DFT results

Ca2Cu2Ga (No. 71), r2SCAN structure, axes a < b < c by HSE06 -> ρλ along the a axis at constant λ 10.6 ×10⁻¹⁶ Ω m², ρλ along the b axis at constant λ 16.6 ×10⁻¹⁶ Ω m², product of bulk resistivity and electron mean free path for current along c, with constant mean free path 40.1 ×10⁻¹⁶ Ω m², ρ·λ (constant-MFP model, with ρ taken as 3/Tr σ) 16.7 ×10⁻¹⁶ Ω m²
Zr2Si (No. 140) by RPBE (remark: not checked against measurements) -> ρλ along the a axis at constant λ 27.4 ×10⁻¹⁶ Ω m², product of bulk resistivity and electron mean free path for current along c, with constant mean free path 11.1 ×10⁻¹⁶ Ω m², directionally averaged resistivity–mean free path product, constant-λ approximation 18.4 ×10⁻¹⁶ Ω m²